Computed values

S substituting for Ge at the NiGe(001)/Ge(001) interface, sheet concentration of 1.03×10¹⁴ atoms/cm²
functional: HSE06 hybrid DFT
remark: the Fermi level reaches a band edge; a coarse k-mesh; an idealized interface; the same calculation in r2SCAN failed its lab check
electron barrier change due to interface doping, Φ$_{Bn}$(doped) − Φ$_{Bn}$(clean): 0.03 eV

interfacial Co_Ti in Ti$_5$Si$_3$(0001)/Si(111), sheet concentration of 0.49×10¹⁴ atoms/cm²
functional: r2SCAN meta-GGA
remark: another sort of site lies lower; a nearly equal site gives another shift; an idealized interface; this method failed its lab check
electron barrier change due to interface doping, Φ$_{Bn}$(doped) − Φ$_{Bn}$(clean): -0.03 eV

Ni_Ti at the C49-TiSi$_2$(021)/Si(110) interface, sheet concentration of 0.6×10¹⁴ atoms/cm²
functional: r2SCAN meta-GGA
remark: another sort of site lies lower; a nearly equal site gives another shift; an idealized interface; this method failed its lab check
electron barrier change due to interface doping, Φ$_{Bn}$(doped) − Φ$_{Bn}$(clean): 0.10 eV

substitutional As on the Si site at the PdSi(001)/Si(111) interface, sheet concentration of 0.65×10¹⁴ atoms/cm²
functional: r2SCAN meta-GGA
remark: an idealized interface; this method failed its lab check
electron barrier change due to interface doping, Φ$_{Bn}$(doped) − Φ$_{Bn}$(clean): 0.01 eV